Computed values

P on Al's site in wurtzite AlN (space group P63mc) (net spin 1 μB at charge +1 and 0 μB at charge 0, in a metastable form at charge 0) was studied in r2SCAN (remark: one charge is never the lowest (negative U); such values missed their lab check), where its relaxation energy (charge +1, from the geometry of charge 0) equals 2.01 eV and its relaxation energy (charge 0, from the geometry of charge +1) equals 2.12 eV. Within r2SCAN, a Zn monovacancy in Te1 Zn1 (net spin 0 μB at charge 0 and 1 μB at charge -1) (remark: the spin is unsure; one charge would lose its carrier to a band; such values missed their lab check) is found to have a relaxation energy (charge -1, from the geometry of charge 0) of 1.60 eV. Cu replacing Y in cubic Y2O3 (space group Ia-3) (on the Y site with 6 O neighbours at a mean 2.28 Å, net spin 1 μB at charge +1 and 2 μB at charge 0, in a metastable form at charge 0) was studied in HISS (remark: such values missed their lab check), where its relaxation energy (charge +1, from the geometry of charge 0) equals 1.21 eV, its Huang Rhys factor (charge +1, from the geometry of charge 0) equals 25, its effective phonon energy (charge +1, along the +1/0 configuration coordinate) equals 43 meV, its relaxation energy (charge 0, from the geometry of charge +1) equals 1.47 eV, its Huang Rhys factor (charge 0, from the geometry of charge +1) equals 32 and its effective phonon energy (charge 0, along the +1/0 configuration coordinate) equals 42 meV. Within DD-r²SCAN, Ge replacing Hf in ordered Hf0.5Zr0.5O2 (space group Pc) (net spin 0 μB at charge 0 and 1 μB at charge -1) (remark: one charge is never the lowest (negative U); such values missed their lab check) is found to have a relaxation energy (charge 0, from the geometry of charge -1) of 1.98 eV. The Bi-F pair (Bi(Si)–F(i)) in Si (net spin 0 μB at charge +2 and 1 μB at charge +1) was studied in r2SCAN (remark: one charge is never the lowest (negative U); the pair isn't bound at some charges; from an extrapolated curve; such values missed their lab check), where its relaxation energy (charge +1, from the geometry of charge +2) equals 0.06 eV and its Huang Rhys factor (charge +1, from the geometry of charge +2) equals 4.8. Within r2SCAN, an O monovacancy in rutile GeO2 (space group P4_2/mnm) (net spin 0 μB at charge +2 and 1 μB at charge +1) (remark: one charge is never the lowest (negative U); such values missed their lab check) is found to have a relaxation energy (charge +2, from the geometry of charge +1) of 1.26 eV, a Huang Rhys factor (charge +2, from the geometry of charge +1) of 28, an effective phonon energy (charge +2, along the +2/+1 configuration coordinate) of 39 meV and an effective phonon energy (charge +1, along the +2/+1 configuration coordinate) of 39 meV. Within r2SCAN, vanadium replacing Si in zinc-blende SiC (net spin 1 μB at charge 0 and 2 μB at charge -1) (remark: one charge would lose its carrier to a band; such values missed their lab check) is found to have a relaxation energy (charge 0, from the geometry of charge -1) of 0.31 eV, a Huang Rhys factor (charge 0, from the geometry of charge -1) of 3.5, an effective phonon energy (charge 0, along the 0/-1 configuration coordinate) of 79 meV, a relaxation energy (charge -1, from the geometry of charge 0) of 0.28 eV, a Huang Rhys factor (charge -1, from the geometry of charge 0) of 3.3 and an effective phonon energy (charge -1, along the 0/-1 configuration coordinate) of 76 meV. Ta replacing In in In1 P1 (net spin 1 μB at charge +1 and 2 μB at charge 0) was studied in DD-r²SCAN (remark: such values missed their lab check), where its relaxation energy (charge +1, from the geometry of charge 0) equals 0.13 eV, its Huang Rhys factor (charge +1, from the geometry of charge 0) equals 5.5, its effective phonon energy (charge +1, along the +1/0 configuration coordinate) equals 20 meV, its relaxation energy (charge 0, from the geometry of charge +1) equals 0.13 eV, its Huang Rhys factor (charge 0, from the geometry of charge +1) equals 5.5 and its effective phonon energy (charge 0, along the +1/0 configuration coordinate) equals 21 meV.